First-principles data

We ran HSE on phosphorus replacing oxygen in alpha-quartz silica in No. 154 (ground-state structure at each charge state q) (remark: the supercell may bias an open shell's anisotropy; not checked against measurements) and found that its minimum principal component of the elastic dipole tensor for q = 0 (positive = expansive) is 0.7 eV, its middle principal value of the elastic dipole tensor Pij at q = 0 (positive = expands the crystal) is 3.2 eV and its elastic dipole tensor, max. principal value (q = 0, > 0 for expansion) is 10.3 eV. When N on O's site next to a vacancy of O in monoclinic ZrO2 in P21/c (in the lowest form on its migration path) is calculated with r²SCAN (remark: a rival form or path lies close; not checked against measurements), the lowest principal value of the elastic dipole tensor for q = +1, EF = E_VBM (positive = expansive) is -2.7 eV, the intermediate principal component of the defect elastic dipole in charge state +1, Fermi energy at the valence-band maximum, positive for a defect that expands the host is 2.5 eV and the P1 in the +1 charge state for EF = Ev (elastic dipole principal values ordered P1 ≥ P2 ≥ P3, positive for dilatation of the crystal) is 3.1 eV. We ran HSE on the complex formed by a vacancy on the lanthanum sublattice and hydrogen in an interstitial position in rhombohedral perovskite lanthanum aluminate (ground-state structure at each charge state q) (remark: rough, as the host's stress is far from linear; not checked against measurements) and found that its lowest principal value of the elastic dipole tensor for q = -2, EF = E_VBM (positive = expansive) is -6.3 eV, its intermediate principal component of the defect elastic dipole in charge state -2, Fermi energy at the valence-band maximum, positive for a defect that expands the host is 2.3 eV and its P1 in the -2 charge state for EF = Ev (elastic dipole principal values ordered P1 ≥ P2 ≥ P3, positive for dilatation of the crystal) is 6.7 eV. When cobalt in an interstitial position in monoclinic hafnium oxide in No. 14 (ground-state structure at each charge state q) is calculated with DD-r2SCAN (remark: the supercell may bias an open shell's anisotropy; not checked against measurements), the lowest principal value of the elastic dipole tensor for q = +3, EF = E_VBM (positive = expansive) is 0.2 eV, the intermediate principal component of the defect elastic dipole in charge state +3, Fermi energy at the valence-band maximum, positive for a defect that expands the host is 9.8 eV and the P1 in the +3 charge state for EF = Ev (elastic dipole principal values ordered P1 ≥ P2 ≥ P3, positive for dilatation of the crystal) is 16.9 eV.